First-principles data

## amorphous oxide of Ga and Zn in the atomic ratio 1:1, O atom (bonded to 3 Zn at 1.84 to 1.94 Å), pristine structure from quench run 1
r²SCAN results
remark: such values missed their lab check; a learned potential made the glass
¹⁷O NMR quadrupolar coupling parameter C_Q: 4.12 MHz
quadrupolar asymmetry: 0.69

## amorphous oxide with a metal composition of In:Ga:Zn = 1:3:2, O atom (of a hydroxyl; neighbours Zn at 2.01 Å (which has 4 O), Ga at 2.03 Å (4 O); H at 0.984 Å; 0.98 Å from the defect) at interstitial H (charge -1; as a hydroxyl; nearest metals Zn at 2.6 Å, Ga at 2.6 Å, Ga at 2.7 Å, In at 3.3 Å and In at 3.3 Å)
LAK on r2SCAN geometries results
remark: such values missed their lab check; a learned potential made the glass; metals trap two of the electrons, and in HSE06 such forms are almost never as stable as charge +1
¹⁷O NMR quadrupolar coupling parameter C_Q: -5.72 MHz
quadrupolar asymmetry: 0.55

## amorphous InGaZnO4 of low density (5.24 g/cm³), O atom (bonded to 2 Ga and 1 Zn; to 2 Ga and 2 Zn without the defect; 2.90 Å from the defect) at an O vacancy (charge +2; the missing O was bonded to 2 Ga and 1 Zn; nearest metals Ga at 2.3 Å, Ga at 2.8 Å, Zn at 3.4 Å and In at 4.0 Å)
HSE06 on r2SCAN geometries results
remark: such values missed their lab check; a learned potential made the glass
¹⁷O NMR quadrupolar coupling parameter C_Q: -4.92 MHz

## amorphous In-Ga-Zn oxide (In:Ga:Zn = 2:2:1), O atom (bonded to 1 In, 1 Ga and 1 Zn at 1.83 to 2.13 Å), defect-free, quenched sample 8
LAK on r2SCAN geometries results
remark: such values missed their lab check; a learned potential made the glass
¹⁷O NMR quadrupolar coupling parameter C_Q: 5.52 MHz

## amorphous oxide with a metal composition of In:Ga:Zn = 1:2:1, O atom (bonded to 2 Ga and 1 Zn at 1.79 to 2.01 Å), pristine structure from quench run 3
HSE06 on r2SCAN geometries results
remark: such values missed their lab check; a learned potential made the glass
¹⁷O NMR quadrupolar coupling parameter C_Q: 5.17 MHz

## amorphous oxide of In and Zn in the atomic ratio 1:1, O atom (bonded to 2 In and 2 Zn; 3.30 Å from the defect) (the lower in coupling of 2 such) at interstitial H (charge -1; as a hydroxyl; nearest metals In at 2.3 Å, In at 2.7 Å, Zn at 2.8 Å, In at 2.8 Å and Zn at 3.0 Å)
HSE06 on r2SCAN geometries results
remark: such values missed their lab check; a learned potential made the glass; it may ionize in a larger cell; metals trap two of the electrons, and in HSE06 such forms are almost never as stable as charge +1; includes a lasting rearrangement of the glass
¹⁷O NMR quadrupolar coupling parameter C_Q: -1.68 MHz

## amorphous oxide of In and Ga in the atomic ratio 1:1, O atom (bonded to 4 In and 1 Ga; 2.96 Å from the defect) at interstitial H (charge -1; as H on metal; nearest metals Ga at 1.6 Å, In at 1.8 Å, Ga at 3.3 Å, In at 3.3 Å and In at 3.5 Å)
HSE06 on r2SCAN geometries results
remark: such values missed their lab check; a learned potential made the glass; usually not the lowest form at this charge; includes a lasting rearrangement of the glass; the sign means little, as η is near 1
¹⁷O NMR quadrupolar coupling parameter C_Q: -1.97 MHz

## amorphous oxide of In and Ga in the atomic ratio 1:2, O atom (bonded to 3 Ga; 3.87 Å from the defect) at interstitial H (charge -1; as H on metal; nearest metals Ga at 1.5 Å, Ga at 2.1 Å, In at 2.8 Å, Ga at 2.8 Å and In at 2.9 Å)
r²SCAN results
remark: such values missed their lab check; a learned potential made the glass; usually not the lowest form at this charge
¹⁷O NMR quadrupolar coupling parameter C_Q: 5.63 MHz
quadrupolar asymmetry: 0.66

## amorphous oxide of In and Zn in the atomic ratio 1:2, O atom (bonded to 1 In and 2 Zn; 3.52 Å from the defect) at an O vacancy (charge 0; the missing O was bonded to 2 In and 2 Zn; nearest metals In at 2.0 Å, Zn at 2.0 Å, Zn at 2.1 Å, In at 2.4 Å and Zn at 3.4 Å)
LAK on r2SCAN geometries results
remark: such values missed their lab check; a learned potential made the glass; it may ionize in a larger cell
¹⁷O NMR quadrupolar coupling parameter C_Q: 4.46 MHz

## amorphous oxide of In and Ga in the atomic ratio 3:1, O atom (bonded to 2 In and 1 Ga; to 3 In and 1 Ga without the defect; 2.74 Å from the defect) at an O vacancy holding one H (charge +1; as H on metal; the missing O was bonded to 3 In and 1 Ga; nearest metals Ga at 1.7 Å, In at 2.2 Å, In at 2.5 Å, Ga at 3.3 Å and In at 3.4 Å)
r²SCAN results
remark: such values missed their lab check; a learned potential made the glass
¹⁷O NMR quadrupolar coupling parameter C_Q: 4.35 MHz
quadrupolar asymmetry: 0.72

## Ga2O3 with an amorphous structure, O atom (bonded to 3 Ga; 3.65 Å from the defect) at an O vacancy (charge 0; the missing O was bonded to 3 Ga; nearest metals Ga at 1.4 Å, Ga at 1.5 Å, Ga at 2.3 Å, Ga at 3.2 Å and Ga at 3.6 Å)
LAK on r2SCAN geometries results
remark: such values missed their lab check; a learned potential made the glass
¹⁷O NMR quadrupolar coupling parameter C_Q: 5.18 MHz

## amorphous oxide with a metal composition of In:Ga:Zn = 2:1:3, O atom (bonded to 1 In and 3 Zn; 3.90 Å from the defect) at interstitial H (charge +1; as a hydroxyl; nearest metals Zn at 2.3 Å, Zn at 2.3 Å, Zn at 2.7 Å, Zn at 2.7 Å and Ga at 2.8 Å)
LAK on r2SCAN geometries results
remark: such values missed their lab check; a learned potential made the glass
¹⁷O NMR quadrupolar coupling parameter C_Q: -2.10 MHz

## amorphous oxide with a metal composition of In:Ga:Zn = 4:2:3, O atom (bonded to 2 In and 2 Zn; 3.97 Å from the defect) at interstitial H (charge -1; as H on metal; nearest metals Zn at 1.7 Å, In at 2.0 Å, Ga at 2.5 Å, Zn at 3.0 Å and In at 3.1 Å)
LAK on r2SCAN geometries results
remark: such values missed their lab check; a learned potential made the glass; usually not the lowest form at this charge; includes a lasting rearrangement of the glass
¹⁷O NMR quadrupolar coupling parameter C_Q: 2.24 MHz

## amorphous oxide with a metal composition of In:Ga:Zn = 1:1:4, O atom (bonded to 1 In and 3 Zn at 1.98 to 2.05 Å), pristine structure from quench run 3
r2SCAN with semicore states results
remark: such values missed their lab check; a learned potential made the glass
¹⁷O NMR quadrupolar coupling parameter C_Q: 1.95 MHz

## amorphous oxide with a metal composition of In:Ga:Zn = 1:3:6, O atom (bonded to 1 In, 1 Ga and 1 Zn; 3.23 Å from the defect) at an O vacancy (charge +2; the missing O was bonded to 4 Zn; nearest metals Zn at 2.2 Å, Zn at 2.3 Å, Zn at 2.5 Å, Zn at 2.6 Å and Zn at 2.7 Å)
r²SCAN results
remark: such values missed their lab check; a learned potential made the glass
¹⁷O NMR quadrupolar coupling parameter C_Q: 4.33 MHz
quadrupolar asymmetry: 0.77

## amorphous In-Ga-Zn oxide (In:Ga:Zn = 3:2:1), O atom (bonded to 1 In, 1 Ga and 1 Zn; 3.03 Å from the defect) at interstitial H (charge -1; as H on metal; nearest metals In at 1.7 Å, In at 2.0 Å, Ga at 2.6 Å, Ga at 2.7 Å and Ga at 3.5 Å)
HSE06 on r2SCAN geometries results
remark: such values missed their lab check; a learned potential made the glass; usually not the lowest form at this charge
¹⁷O NMR quadrupolar coupling parameter C_Q: -3.89 MHz